{"formula": "monoclinic Zn2Sb2O5", "sg": "P2_1/c", "case": "spin-unpolarized", "xc": "r²SCAN+U+rVV10", "mean atomic volume [Å³/atom]": 15.3}
{"formula": "orthorhombic Cu5Zr3", "sg": "Cmce", "xc": "r²SCAN", "volumetric mass density [g/cm3]": 7.68, "signed distance to the hull of all other phases (positive above) [meV per atom]": 100, "cohesive energy (E_coh) [eV atom⁻¹]": 4.65, "total density of states (TDOS) at EF [per eV per atom]": 0.82}
{"formula": "cubic SnCuFe", "sg": "F-43m", "xc": "r²SCAN", "largest local moment [Bohr magnetons]": 3.17, "volume magnetization μ0M [T]": 0.00, "spin polarization ratio at the Fermi energy (absolute value) [%]": 0.00, "magnetic energy difference ΔE = E_other − EFM (lowest-energy other order) [meV per magnetic atom]": -119.7}
{"formula": "orthorhombic ZrZnN2", "sg": "Pna2_1", "xc": "HSE", "calculated band gap Eg [eV]": 3.74}
{"formula": "tetragonal Sn3Nb3Zr2", "sg": "I4/m", "xc": "r²SCAN", "ΔEf [eV atom⁻¹]": -0.36}
{"formula": "monoclinic Ni3Cu2O5", "sg": "C2/m", "case": "(101) surface", "xc": "r²SCAN+U", "ionization potential [eV]": 5.02}
{"formula": "monoclinic FeSbO4", "sg": "P2_1/c", "xc": "r²SCAN+U", "bulk elastic modulus [GPa]": 202}
{"formula": "tetragonal FeSi3", "sg": "P4/nmm", "xc": "r²SCAN", "remark": "the magnetic order is undecided", "largest local moment [Bohr magnetons]": 0.46, "volume magnetization μ0M [T]": 0.00, "spin polarization ratio at the Fermi energy (absolute value) [%]": 0.00, "magnetic energy difference ΔE = E_other − EFM (lowest-energy other order) [meV per magnetic atom]": -3}